{"formula": "CaPbSr", "sg": "Pnma, orthorhombic", "xc": "mBJ", "conduction-band effective mass [m_e]": 0.28}
{"formula": "F6PtTl2", "sg": "P-3m1, trigonal", "xc": "LDA", "conduction-band effective mass [m_e]": 2.40}
{"formula": "C10H6S2", "sg": "P-1, triclinic", "case": "pressure: 0.5 GPa", "xc": "LDA", "conduction-band effective mass [m_e]": 1.51}
{"formula": "NaO6ScTi2", "sg": "R3, rhombohedral", "xc": "PBEsol", "remark": "doubtful", "conduction-band effective mass [m_e]": 1.60}